First-principles data

## gaseous AlCl2(dmp), name: dichloro(3-dimethylaminopropyl)aluminium
ωB97X-D3(BJ) results
angle subtended at Al by two Cl atoms: 113 degrees
narrowest Cl–Al–N angle: 104 degrees
widest angle at aluminum between Al–Cl and Al–N bonds: 106 degrees